When a surface Pd atom (bonded to 9 Pd, and to Cl of the adsorbate; 0.1 Å above the adsorbate-free surface's top heavy atom; one of 3 alike) beside intact adsorbed HfCl4 on bare Pd(111) (coverage 0.95 per nm²) is calculated with PBEsol ΔSCF on r²SCAN+rVV10 geometries (remark: its lab check passed, but had no case like this), the BE(Pd 3d5/2) relative to the Fermi edge with single-line experimental calibration is 335.12 eV and the ΔBE(Pd 3d5/2) vs. the substrate peak is 0.03 eV.